Computed values

Li on Ga's site next to interstitial Li in wurtzite GaN [P63mc] (charge +1, spin 1, about Cs symmetry, nucleus: Ga with 4 N at 1.91 to 1.98 Å and 1 Li at 2.63 Å, 1.98 Å from the atom with the most spin, mean of 2 alike) was studied in r²SCAN on HSE06 geometries, where its ⁶⁹Ga quadrupole coupling constant equals 19.0 MHz and its net spin within the atom's Voronoi cell equals -0.006 electrons.